KNaLaNbO5 in P4/nmm | r2SCAN+rVV10 | bulk modulus B_0: 83 GPa
Ba2FeSbO6 in No. 65, double counting: following, kelvin: 600 | PBEsol+DMFT at 600 K, paramagnetic | energy gap from paramagnetic DMFT: 1.0 eV | largest long-lived local moment along one axis in paramagnetic DMFT: 4.7 μ_B | largest unscreened (instantaneous) local moment along one axis within DMFT: 4.71 μ_B
LiCd13Ti6Cl38 in No. 1 | r2SCAN+U+rVV10 | density: 3.68 g/cm^3 | E_hull (compound itself excluded from the hull): 37 meV/atom
Y2Ir3Al in R-3m | r2SCAN meta-GGA | average volume per atom: 17.8 Å^3/atom
BaCu in P63/mmc | r2SCAN meta-GGA | calculated VBM–CBM gap: 0.00 eV
NaCaVO4 in No. 63 | r2SCAN+rVV10 | enthalpy of formation: -2.87 eV atom⁻¹
YMn6Sn6 in No. 191 | r2SCAN+rVV10 | density: 7.52 g/cm^3 | E_hull (compound itself excluded from the hull): -1 meV/atom | atomisation energy per atom: 3.76 eV atom⁻¹ | density of states at the Fermi level: 0.69 per eV per atom
K2MnO3 in No. 63 | r2SCAN+U | density: 3.00 g/cm^3; vs experimental value: K2MnO3 (phase not stated): density 3.071 g/cm³ (298 K)
CuFeVS4 in P-42c | r2SCAN meta-GGA | total magnetic moment per atom: 0.00 μ_B/atom
ScRu2Sb in No. 225, (3 3 1) surface plane | r2SCAN+rVV10 | γ_surf: 2.41 J/m^2
Rh2TiSn in No. 139 | r2SCAN meta-GGA | total magnetic moment per atom: 0.00 μ_B/atom
Rb2Sn2O3 in No. 166 | HSE06 hybrid DFT | calculated VBM–CBM gap: 1.65 eV